DFT results

r²SCAN+rVV10 predicts that a bilayer with BiClTe on top of MoTe2 has a binding energy Eb of 14.0 meV/Å^2 and a van der Waals gap of 3.79 Å.
r²SCAN+rVV10 predicts that a bilayer with YOI on top of BiTeI has a binding energy Eb of 10.1 meV/Å^2, a van der Waals gap of 3.80 Å and an interface dipole of -0.0396 eV.
r²SCAN+rVV10 gives a bilayer with SnSb2Te4 on top of SnS a binding energy Eb of 18.7 meV/Å^2 and a van der Waals gap of 3.36 Å.
r²SCAN+rVV10 gives InSe on GaS a binding energy Eb of 11.9 meV/Å^2, a van der Waals gap of 3.47 Å and an interface dipole of 0.0547 eV.